Within DFT (r2SCAN), an O vacancy with added 2 H near the interface of amorphous HfO2 on amorphous In2O3 (0.6 Å into the amorphous In2O3 from interface 1) (remark: one site in one model; a metastable level in HSE06; the glass itself may hold the carrier; the passivant doesn't stay bonded at the defect; the same calculation in HSE06 missed its lab check) is found to have a trap energy E_T − E_V for the +3/+2 transition, with respect to the a-In2O3 valence band of 0.53 eV.